First-principles data

Q: What does HSE06 give for FeCo2Pt5Ni2 (P2/m, No. 10)?
A: The V/N is 14.0 Å^3/atom.

Task: estimate the SevenNet-l3i5 (machine-learned potential) result for Cu2InAlO4 (P2/m, No. 10) (+1% biaxial strain in the (100) plane).
Answer: V/N 12.2 Å^3/atom